{"compound": "RuPdAs", "space_group": "F-43m", "system": "(110) surface, 6.1 Å film", "method": "DFT (r2SCAN)", "average nearest-neighbor distance ⟨d_NN⟩ [angstrom]": 2.442, "slab thickness between the outermost nuclei [angstrom]": 4.144, "shortest interatomic distance d_min [angstrom]": 2.401}
{"compound": "InScSr", "system": "slab model of the (100) surface, about 7 Å thick (on the ordered crystal's own axes), with Sn for the outermost In", "method": "DFT-PBEsol", "average nearest-neighbor distance ⟨d_NN⟩ [angstrom]": 3.034, "thickness excluding van der Waals radii [angstrom]": 4.802, "separation between a replacement atom and the closest atom in the rest of the thin film [angstrom]": 2.855}
{"compound": "Al3Ru (001) surface", "space_group": "P4_2/mnm", "system": "9.8 Å film", "method": "DFT (r2SCAN)", "average nearest-neighbor distance ⟨d_NN⟩ [angstrom]": 2.425, "slab thickness between the outermost nuclei [angstrom]": 9.162, "shortest interatomic distance d_min [angstrom]": 2.407}
{"compound": "Br6Fr2W (111) surface", "space_group": "Fm-3m", "system": "18.5 Å film", "method": "DFT (r2SCAN)", "average nearest-neighbor distance ⟨d_NN⟩ [angstrom]": 2.827, "slab thickness between the outermost nuclei [angstrom]": 15.58, "shortest interatomic distance d_min [angstrom]": 2.535}
{"compound": "B2Fe4Nb (100) surface", "space_group": "Cmmm", "system": "6.7 Å film", "method": "DFT-PBEsol", "average nearest-neighbor distance ⟨d_NN⟩ [angstrom]": 2.042, "slab thickness between the outermost nuclei [angstrom]": 5.342, "shortest interatomic distance d_min [angstrom]": 1.697}
{"compound": "Au8V (110) surface", "space_group": "I4/mmm", "system": "18.5 Å film", "method": "DFT (r2SCAN)", "remark": "not the ground state", "average nearest-neighbor distance ⟨d_NN⟩ [angstrom]": 2.839, "slab thickness between the outermost nuclei [angstrom]": 16.60, "shortest interatomic distance d_min [angstrom]": 2.800}
{"compound": "GaPdY (001) surface", "space_group": "Pnma", "system": "11.3 Å film", "method": "DFT (r2SCAN)", "average nearest-neighbor distance ⟨d_NN⟩ [angstrom]": 2.655, "slab thickness between the outermost nuclei [angstrom]": 10.07, "shortest interatomic distance d_min [angstrom]": 2.522}
{"compound": "Ag2Al2Co (11-20) surface", "space_group": "R3m", "system": "7.0 Å film", "method": "DFT (r2SCAN)", "average nearest-neighbor distance ⟨d_NN⟩ [angstrom]": 2.583, "slab thickness between the outermost nuclei [angstrom]": 5.929, "shortest interatomic distance d_min [angstrom]": 2.279}
{"compound": "LiBiF4", "space_group": "I41/a", "system": "(101) surface, 9.6 Å film", "method": "hybrid DFT (HSE06)", "average nearest-neighbor distance ⟨d_NN⟩ [angstrom]": 1.967, "slab thickness between the outermost nuclei [angstrom]": 8.422, "shortest interatomic distance d_min [angstrom]": 1.807}
{"compound": "CrMo2 (0001) surface", "space_group": "P-3m1", "system": "5.3 Å film", "method": "DFT (r2SCAN)", "average nearest-neighbor distance ⟨d_NN⟩ [angstrom]": 2.416, "slab thickness between the outermost nuclei [angstrom]": 3.839, "shortest interatomic distance d_min [angstrom]": 2.215}
{"compound": "AlMo", "system": "slab model of the (100) surface, about 8 Å thick, with Pt for the outermost Al", "method": "DFT-PBEsol", "average nearest-neighbor distance ⟨d_NN⟩ [angstrom]": 2.478, "thickness excluding van der Waals radii [angstrom]": 6.202, "separation between a replacement atom and the closest atom in the rest of the thin film [angstrom]": 2.437}
{"compound": "CaCdCs2I6", "system": "slab model of the (10-10) surface, about 7 Å thick, with Cl for the outermost I", "method": "DFT-PBEsol", "average nearest-neighbor distance ⟨d_NN⟩ [angstrom]": 3.010, "thickness excluding van der Waals radii [angstrom]": 3.838, "separation between a replacement atom and the closest atom in the rest of the thin film [angstrom]": 2.590}